First-principles data

monoclinic Cu₂ZnSnSeTe₃ (Cm, No. 8); PET-OMat-S (machine-learned potential); VRH shear modulus G 20.58 GPa; E_VRH 54.01 GPa; Poisson's ratio (Hill) 0.312; longitudinal sound velocity v_l (polycrystalline) 3.626 km/s; polycrystalline shear wave velocity 1.895 km/s; Debye temperature derived from elastic moduli 207.9 K
Ba2Au (C2/m); PET-MAD-S 1.6 (machine-learned potential); average volume per atom 41.6 Å3/atom